Simulation summary

Task: estimate the r²SCAN result for iron monosilicide (FeSi) [No. 221] (remark: doubtful: it includes the strain energy of another functional's geometry).
Answer: energy relative to the P213 structure 12.97 meV/atom

Task: estimate the DFT-LDA result for alpha-quartz SiO2 [P3221] (remark: doubtful: it includes the strain energy of another functional's geometry).
Answer: energy relative to the P213 structure -11.28 meV/atom

Q: What does MACE-MPA-0 (machine-learned potential) give for nickel monosilicide (NiSi) [No. 225]?
A: The energy relative to the P213 structure is 459.3 meV/atom.

Task: estimate the MACE-MPA-0 (machine-learned potential) result for ruthenium monosilicide (RuSi) [No. 194] (wurtzite-type initial configuration).
Answer: energy relative to the P213 structure 570.4 meV/atom

Q: What does SevenNet-0 (machine-learned potential) give for cobalt monosilicide (CoSi) [No. 194]?
A: The energy relative to the P213 structure is 522.2 meV/atom.